First-principles data

With r²SCAN+rVV10, we obtain for Be<sub>2</sub>BO<sub>3</sub>H (space group R-3c) (-3% biaxial strain in the (0001) plane) a CBM effective mass of 1.23 m0.

With r²SCAN, we obtain for ordered W<sub>0.5</sub>Mo<sub>0.5</sub>P<sub>0.5</sub>As<sub>1.5</sub> (space group Cm) an E<sub>form</sub> of -0.24 eV atom⁻¹.

With GGA-PBEsol, we obtain for Bi2Sb2Se3Te3 (space group Pm) an E<sub>form</sub> of 0.00 eV atom⁻¹.

Calculations on AuCl<sub>3</sub> (space group P2<sub>1</sub>/c) (at 8 GPa) with HSE06+D3 yield a calculated E<sub>g</sub>^dir of 2.401 eV.

With HSE06, we obtain for ordered RuPSe<sub>0.5</sub>S<sub>0.5</sub> (space group P-1) (P-1 order with 64% unlike pairs) an E<sub>form</sub> of -0.70 eV atom⁻¹.

With r²SCAN+D3(BJ), we obtain for C<sub>12</sub>H<sub>24</sub>N<sub>2</sub>S<sub>2</sub> (space group P-1) (at 4.5 GPa) an atomic volume of 7.1 Å3/atom.

With GGA-PBEsol, we obtain for ordered Mg<sub>0.5</sub>Zn<sub>0.5</sub>O (space group P3m1) a mass per unit volume of 4.260 g/cm³, a mean distance to the closest neighbouring atom of 1.973 Å, a cell parameter a of 3.267 Å, a cell length c of 5.130 Å and a minimum Zn–neighbor distance d<sub>min</sub> of 1.981 Å.

Calculations on Cs<sub>2</sub>SiF<sub>2</sub>Br<sub>2</sub>Cl<sub>2</sub> (space group Fmmm) with HSE06 yield an atomic volume of 31.5 Å3/atom.

With PET-OMAD-S (machine-learned potential), we obtain for Ti<sub>2</sub>Ru<sub>5</sub> (space group R-3m) a lowest zone-centre optic mode frequency (negative when imaginary) of -68.91 cm-1.

With HSE06+D3(BJ), we obtain for C<sub>9</sub>H<sub>8</sub>INO<sub>2</sub>S (space group P-1) a lowest zone-centre optic mode frequency (negative when imaginary) of 35.35 cm-1.

Calculations on ordered MgS<sub>0.8</sub>Te<sub>0.2</sub> (space group I-4) with GGA-PBEsol yield a 50th-percentile optical transition energy of 6.158 eV.

With r²SCAN, we obtain for YLuCr2O8 (space group I-4m2) (spins alternating (001) planes) a mass per unit volume of 5.270 g/cm³ and a mean distance to the closest neighbouring atom of 1.802 Å.

With PET-MAD-S 1.6 (machine-learned potential), we obtain for Lu<sub>4</sub>Ge<sub>3</sub> (space group I-43d) (at 1.5 GPa) an atomic volume of 21.7 Å3/atom.

Calculations on MnAlSi (space group Pnma) with r²SCAN yield a calculated E<sub>g</sub> of 0.82 eV.

Calculations on NbW<sub>2</sub>Se<sub>2</sub>Te<sub>4</sub> (space group P3m1) with rVV10 yield an atomic volume of 25.9 Å3/atom.

Calculations on IrCu<sub>4</sub>Ag (space group P3m1) with LDA yield an atomic volume of 12.5 Å3/atom.

Calculations on TiTaNiGe<sub>5</sub> (space group P4/mmm) with GGA-PBEsol yield an E<sub>form</sub> of -0.06 eV atom⁻¹.

With BEEF-vdW, we obtain for TiW<sub>2</sub>TaSi<sub>4</sub> (space group Pmm2) (remark: doubtful: it includes the strain energy of another functional's geometry) an E<sub>form</sub> of -0.19 eV atom⁻¹.

With GGA-PBEsol, we obtain for YUO4 (space group P4/mmm) (+2.4% biaxial strain in the (001) plane, other dimensions held) a max. atomic spin moment m<sub>s</sub> of 1.088 Bohr magnetons, a strain energy per atom of 22.12 meV atom⁻¹ and a half-trace of the in-plane stress tensor (compression negative) of 11.71 GPa.

With LDA (VWN), we obtain for Sc<sub>2</sub>Ir<sub>11</sub>AuIn<sub>2</sub> (space group I4/mmm) a calculated E<sub>g</sub> of 0.00 eV.

With HSE12s, we obtain for In<sub>5</sub>Te<sub>6</sub> (space group C2/m) an atomic volume of 30.9 Å3/atom.

With HSE06+D3, we obtain for SiSSe (space group P2<sub>1</sub>/c) (+2% uniaxial strain along [001], other dimensions held) a mean distance to the closest neighbouring atom of 2.176 Å, a shortest S nearest-neighbour distance of 2.130 Å and a longest center-to-vertex distance in the S coordination polyhedron of 2.135 Å.

Calculations on ordered MnGa<sub>0.5</sub>Al<sub>0.5</sub> (space group P4/mmm) with MACE-MPA-0 (machine-learned potential) yield an atomic volume of 13.6 Å3/atom.

Calculations on AuInSb (space group I4mm) with HSE03 yield an atomic volume of 23.2 Å3/atom.